[r2SCAN] ScPtCuSn in F-43m: electrons per atom (filled shells, Sc 3d) = 2.0, band centre from the Fermi level (filled shells, Sc 3d) = -2.59 eV, electrons per atom (filled shells, Pt 5d) = 9.1, band centre from the Fermi level (filled shells, Pt 5d) = -3.82 eV, electrons per atom (filled shells, Cu 3d) = 9.8, band centre from the Fermi level (filled shells, Cu 3d) = -3.29 eV
[r2SCAN] CaYCo4 in F-43m: electrons per atom (filled shells, Y 4d) = 2.5, band centre from the Fermi level (filled shells, Y 4d) = -2.32 eV, electrons per atom (filled shells, Co 3d) = 7.8, band centre from the Fermi level (filled shells, Co 3d) = -2.39 eV